1. orthorhombic metallic silver (Amm2), spin-unpolarized: r2SCAN+rVV10 formation energy per atom 0.04 eV atom⁻¹
2. pyrochlore Pt2Y2O7, ion: Cu, by: interstitial, directions: 1: a search for hops corrected in HSE06 (with a learned potential, which alone relaxed some or all structures) HSE06-calculated migration energy Em of Cu_i along the easiest route 2.19 eV